monoclinic Pb5S2Se3 (C2/m), neutral Cu interstitial, 30-site supercell
functional: HSE06
calculated widest band gap in the vicinity of the Fermi level: 0.751 eV
calculated electronic gap between occupied and empty levels: 0.000 eV

alpha-gallium(III) oxide, Ir on the Ga site, substitution level 1/16
functional: DD-r²SCANH
remark: doubtful
calculated widest band gap in the vicinity of the Fermi level: 3.974 eV
observed: undoped Ga2O3 (α, corundum, R-3c): band gap 5.1 eV